{"compound": "Mo(CH2CHCH2)4 on CO/Mo(110) at a precoverage of 9.1 CO/nm²", "system": "surface cell area 1.75 nm²", "method": "RPBE//rev-vdW-DF2", "remark": "the same calculation in rev-vdW-DF2 missed its lab check on clean surfaces; includes a transfer of charge that depends on the cell, and is probably overstated; it binds differently on the clean surface", "change in adsorption energy from the clean surface (positive if weaker) [eV]": 0.17}
{"compound": "OH adsorbed on Rh(111) precovered with 2.5 Me-amd per nm²", "system": "1.57 nm² cell, Me-amd: N,N'-dimethylacetamidinate", "method": "rev-vdW-DF2", "remark": "this method missed its lab check on clean surfaces; the clean surface's cell may differ in width", "change in adsorption energy from the clean surface (positive if weaker) [eV]": -0.04}
{"compound": "Co(iPr-amd)2 adsorbed on Co/Si-terminated CoSi(100) precovered with 5.1 Cl per nm²", "system": "1.56 nm² cell, iPr-amd: N,N'-diisopropylacetamidinate", "method": "optB88-vdW//rev-vdW-DF2", "remark": "the same calculation in rev-vdW-DF2 missed its lab check on clean surfaces; includes a transfer of charge that depends on the cell, and is probably overstated; close to its periodic image, so may depend on the cell's size; it binds differently on the clean surface", "change in adsorption energy from the clean surface (positive if weaker) [eV]": 2.33}
{"compound": "HCO adsorbed on (0001)-oriented ruthenium after prior adsorption of 1.3 C₅H₅ groups per nm²", "system": "surface cell area 1.59 nm²", "method": "rev-vdW-DF2", "remark": "this method missed its lab check on clean surfaces; an adsorbed state may be short-lived; the clean surface's cell may differ in width", "change in adsorption energy from the clean surface (positive if weaker) [eV]": -0.01}